{"compound": "CrNb₂O₆", "space_group": "C2/m", "method": "r2SCAN+U", "formation energy [eV per atom]": -2.74}